First-principles data

A (110)-oriented surface of tetragonal ScTiCo2 [P4/mmm] (6.3 Å thick film) was studied in DFT-LDA, where its work function equals 4.19 eV.

Within HSE06+D3(BJ), a two-dimensional structure of monoclinic Hf3PtS4Te4 [P2/m] (2 layers thick) is found to have a work function of 4.92 eV.

A (010)-oriented surface of orthorhombic titanium aluminide [Pmma] (9.7 Å thick film) was studied in GGA-PBEsol, where its work function equals 4.04 eV.

Within GGA-PBEsol, the (10-10) surface of Zr2NiP2 [P63/mmc] (13.0 Å film) is found to have a work function of 3.75 eV.

Within GGA-PBEsol, the (11-20) surface of WMo3Ru4 [P-6m2] (4.1 Å film) is found to have a work function of 4.18 eV.

A thin (110)-oriented layer of NbPt2 (thickness ≈ 10 Å, Ta substituted for the outermost Nb) was studied in GGA-PBEsol, where its work function equals 4.99 eV.

Within GGA-PBEsol, a (11-20)-oriented surface of trigonal Pd2Ni2AgIn5 [P3m1] (4.4 Å thick film) is found to have a work function of 4.42 eV.

The (100) surface of Ti5In2Sb [I4/mmm] (8.3 Å film) was studied in GGA-PBEsol, where its work function equals 4.14 eV.

Within r²SCAN, a (10-10)-oriented surface of hexagonal LaY2In6 [P6/mmm] (7.4 Å thick film) is found to have a work function of 4.17 eV.

A (010)-oriented surface of monoclinic SrRhBi [P21/m] (9.0 Å thick film) was studied in r²SCAN, where its work function equals 3.91 eV.

Within HSE, a (100)-oriented surface of monoclinic SnSeTe [C2/m] (17.5 Å thick film) is found to have a work function of 5.18 eV.

Within HSE, a thin (100)-oriented layer of CoAu2Zn5 (slab thickness of about 8 Å, indexed in the ordered cell, Au atoms nearest the surface replaced with Pt) is found to have a work function of 4.36 eV.

A thin (101)-oriented layer of LaYAu4 (approximately 10 Å thick) was studied in HSEsol+SOC, where its work function equals 4.39 eV.

Within r2SCAN+SOC, a (110)-oriented surface of cubic TiPtCuAl [F-43m] (4.3 Å thick film) is found to have a work function of 4.52 eV.

Within GGA-PBEsol, a (110)-oriented surface of tetragonal Zr3Au [P4/mmm] (9.0 Å thick film) is found to have a work function of 3.92 eV.

A (100)-oriented surface of monoclinic TaV5C4 [C2/m] (12.3 Å thick film) was studied in HSE, where its work function equals 4.44 eV.